Mo2SeS3 (P3m1, trigonal) by DD-RSH-CAM with spin-orbit coupling → calculated difference between the lowest direct and fundamental band gaps (E_dir − E_g) in DD-RSH-CAM 0.33 eV
CaGa2P2 (P6_3/mmc, hexagonal) by DD-RSH-CAM with spin-orbit coupling → calculated difference between the lowest direct and fundamental band gaps (E_dir − E_g) in DD-RSH-CAM 0.84 eV
Ag4SiO4 (silver orthosilicate) (P4_2/n, tetragonal) by DD-RSH-CAM with spin-orbit coupling → calculated difference between the lowest direct and fundamental band gaps (E_dir − E_g) in DD-RSH-CAM 0.54 eV
chalcopyrite silver thioaluminate by DD-RSH-CAM with spin-orbit coupling → calculated difference between the lowest direct and fundamental band gaps (E_dir − E_g) in DD-RSH-CAM 0.00 eV
Sr2PbO4 (strontium orthoplumbate) (Pbam, orthorhombic) by DD-RSH-CAM with spin-orbit coupling → calculated difference between the lowest direct and fundamental band gaps (E_dir − E_g) in DD-RSH-CAM 0.26 eV
BaAg2SnS4 (I222, orthorhombic) by DD-RSH-CAM with spin-orbit coupling → calculated difference between the lowest direct and fundamental band gaps (E_dir − E_g) in DD-RSH-CAM 0.63 eV
SrAl4O7 (strontium dialuminate) (C2/c, monoclinic) by DD-RSH-CAM with spin-orbit coupling → calculated difference between the lowest direct and fundamental band gaps (E_dir − E_g) in DD-RSH-CAM 0.00 eV
langasite-type La3Ga5SnO14 by DD-RSH-CAM with spin-orbit coupling → calculated difference between the lowest direct and fundamental band gaps (E_dir − E_g) in DD-RSH-CAM 0.09 eV
RbUO3Br (P2_1/m, monoclinic) by DD-RSH-CAM with spin-orbit coupling → calculated difference between the lowest direct and fundamental band gaps (E_dir − E_g) in DD-RSH-CAM 0.02 eV
hexagonal InGaO3 (P6_3/mmc, hexagonal) by DD-RSH-CAM with spin-orbit coupling → calculated difference between the lowest direct and fundamental band gaps (E_dir − E_g) in DD-RSH-CAM 0.22 eV
BeCdSi2P4 (I-4) by DD-RSH-CAM with spin-orbit coupling → calculated difference between the lowest direct and fundamental band gaps (E_dir − E_g) in DD-RSH-CAM 0.01 eV
RuSi2 (Cmce, orthorhombic) by DD-RSH-CAM with spin-orbit coupling → calculated difference between the lowest direct and fundamental band gaps (E_dir − E_g) in DD-RSH-CAM 0.09 eV
Ba5Ta4O15 (P-3m1, trigonal) by DD-RSH-CAM with spin-orbit coupling → calculated difference between the lowest direct and fundamental band gaps (E_dir − E_g) in DD-RSH-CAM 0.01 eV
GaAlSe3 (Cc, monoclinic) by DD-RSH-CAM with spin-orbit coupling → calculated difference between the lowest direct and fundamental band gaps (E_dir − E_g) in DD-RSH-CAM 0.00 eV
LiNbO3-type lithium metatantalate by DD-RSH-CAM with spin-orbit coupling → calculated difference between the lowest direct and fundamental band gaps (E_dir − E_g) in DD-RSH-CAM 0.02 eV
SiO2 (I-42d) by DD-RSH-CAM → calculated difference between the lowest direct and fundamental band gaps (E_dir − E_g) in DD-RSH-CAM 0.00 eV
CaY2S4 (Pnma) by DD-RSH-CAM with spin-orbit coupling → calculated difference between the lowest direct and fundamental band gaps (E_dir − E_g) in DD-RSH-CAM 0.00 eV
Ca2ScGaO5 (Ima2, orthorhombic) by DD-RSH-CAM with spin-orbit coupling → calculated difference between the lowest direct and fundamental band gaps (E_dir − E_g) in DD-RSH-CAM 0.00 eV
TlIn3S5 (C2/m, monoclinic) by DD-RSH-CAM with spin-orbit coupling → calculated difference between the lowest direct and fundamental band gaps (E_dir − E_g) in DD-RSH-CAM 0.10 eV
Ba4VN4 (P-1, triclinic) by DD-RSH-CAM with spin-orbit coupling → calculated difference between the lowest direct and fundamental band gaps (E_dir − E_g) in DD-RSH-CAM 0.09 eV
zinc-blende beryllium selenide (F-43m, cubic) by DD-RSH-CAM with spin-orbit coupling → calculated difference between the lowest direct and fundamental band gaps (E_dir − E_g) in DD-RSH-CAM 2.02 eV
InBF4 (indium(I) tetrafluoroborate) (Pnma, orthorhombic) by DD-RSH-CAM with spin-orbit coupling → calculated difference between the lowest direct and fundamental band gaps (E_dir − E_g) in DD-RSH-CAM 0.02 eV
AgZnGaSe3 (C222_1, orthorhombic) by DD-RSH-CAM with spin-orbit coupling → calculated difference between the lowest direct and fundamental band gaps (E_dir − E_g) in DD-RSH-CAM 0.00 eV
Zn2Ge2SbP3 (C2, monoclinic) by DD-RSH-CAM with spin-orbit coupling → calculated difference between the lowest direct and fundamental band gaps (E_dir − E_g) in DD-RSH-CAM 0.00 eV
Pb2ZrTiO6 (lead zirconate titanate 50/50) (P4mm, tetragonal) by DD-RSH-CAM with spin-orbit coupling → calculated difference between the lowest direct and fundamental band gaps (E_dir − E_g) in DD-RSH-CAM 0.46 eV
In3AsTeSe2 (Cm) by DD-RSH-CAM with spin-orbit coupling → calculated difference between the lowest direct and fundamental band gaps (E_dir − E_g) in DD-RSH-CAM 0.00 eV
CsCu3S2 (P-3m1, trigonal) by DD-RSH-CAM with spin-orbit coupling → calculated difference between the lowest direct and fundamental band gaps (E_dir − E_g) in DD-RSH-CAM 0.32 eV
CBrF3 (R-13B1) (Cmc2_1, orthorhombic) by DD-RSH-CAM with spin-orbit coupling → calculated difference between the lowest direct and fundamental band gaps (E_dir − E_g) in DD-RSH-CAM 0.00 eV
TmAgS2 (I4_1md, tetragonal) by DD-RSH-CAM (remark: 4f levels left out) → calculated difference between the lowest direct and fundamental band gaps (E_dir − E_g) in DD-RSH-CAM 1.22 eV
MgHfO3 (magnesium hafnate) (R3c, rhombohedral) by DD-RSH-CAM with spin-orbit coupling → calculated difference between the lowest direct and fundamental band gaps (E_dir − E_g) in DD-RSH-CAM 0.00 eV
Ag2In2GeSe6 (Cc, monoclinic) by DD-RSH-CAM with spin-orbit coupling → calculated difference between the lowest direct and fundamental band gaps (E_dir − E_g) in DD-RSH-CAM 0.00 eV
Ba3SiO5 (tribarium silicate) (I4/mcm, tetragonal) by DD-RSH-CAM with spin-orbit coupling → calculated difference between the lowest direct and fundamental band gaps (E_dir − E_g) in DD-RSH-CAM 0.03 eV